Q: What does DFT (PBE) give for a (1 1 0)-oriented FeCoB surface [Fmmm, orthorhombic] (7.1 Å film) (remark: doubtful: it includes the strain energy of another functional's geometry)?
A: The surface energy is 2.72 J/m².